rhombohedral As1 Cr2 O6 Sb1 [R3, No. 146]; PBE+U+D3; mean refractive index change per unit pressure 45.58 10⁻³ per GPa; highest photoelastic stress coefficient 51.6 per TPa; maximum acousto-optic figure of merit M_2 for longitudinal waves 162.76 10⁻¹⁵ s³/kg; highest value of the Brillouin figure n⁷p²/(ρv) 1364.3 10⁻⁹ m² s/kg